Simulation summary

formula; space group; method; calculated widest gap near the Fermi level [eV]; calculated gap between filled and empty levels [eV]
ordered In0.125Ga0.625Al0.25N; P3m1; r2SCAN+D4; 1.631; 1.631